First-principles data

Crystal	Symmetry	Case	Method	Remark	Result
Rh5Ni	P4/mmm	+1% uniaxial strain along [001]	r²SCAN-L	-	calculated band gap 0.0 eV
Mg2PbSiSb4	I-4	+0.8% biaxial strain in the (001) plane	DFT (r2SCAN)	-	strain normal to the (001) plane -0.991 %
CaAg2SiSTe3	Cm	-	GW (G0W0 from r²SCAN)	-	calculated smallest direct gap 2.279 eV
ZrReSeTe3	P3m1	-	hybrid DFT (HSE06)	-	calculated band gap 0.0 eV
NaFeO3	R-3c	with the lattice vectors of NaRuO3	hybrid DFT (HSE06)	doubtful: the cell isn't fully relaxed	largest spin moment on one atom 4.119 μB
1T-NbSe2	-	-	rVV10	without LO-TO splitting	highest zone-center phonon 289 cm-1
ZrPt2	Immm	-	DFT (r2SCAN)	-	density 15.25 g/cm³; mean distance to the nearest neighbour 2.802 Å; lattice constant a 3.475 Å; lattice constant b 3.477 Å; lattice constant c 8.678 Å; mean distance from the Zr site to its 12 nearest neighbours 2.954 Å
ordered Cs0.5Rb0.5Br0.75I0.25	Cmmm	-	AM05	doubtful	hole mass (harmonic mean over directions) 2.012 m_e
Ba2CuO3	Immm	biaxially strained by -1.5% in the (001) plane	DFT (r2SCAN)	-	volume 17 Å³/atom
ZrAsP	P4/nmm	-	DFT (r2SCAN)	-	formation energy -1.0 eV/atom
Ba2AlTaO6	Fm-3m	15 GPa	rSCAN	-	volume 12 Å³/atom
FeCu2Ga4	I4/mmm	-	optB86b-vdW	-	calculated band gap 0.0 eV
BiGaO3	Cm	biaxially strained by +1% in the (001) plane	MACE-MPA-0 (machine-learned potential)	-	volume 14 Å³/atom
AlGaTa2O8	Cm	-	DFT (r2SCAN)	-	static dielectric constant 12
Cs2RbRhF6	R-3	-	PET-MAD-S 1.6 (machine-learned potential)	doubtful	elastic constant C44 26.67 GPa; highest zone-centre vibration of the computed cell 528.4 cm⁻¹; energy of mixing from Cs3RhF6 and Rb3RhF6 in the R-3 structure -34.59 meV/atom; Poisson's ratio (Hill average) 0.318; longitudinal speed of sound in a polycrystal 3.578 km/s; transverse speed of sound in a polycrystal 1.848 km/s
CsCl-type RhIn	-	biaxially strained by -3% in the (001) plane	DFT (PBEsol)	-	lowest optical phonon at the zone centre (negative if imaginary) 172.3 cm⁻¹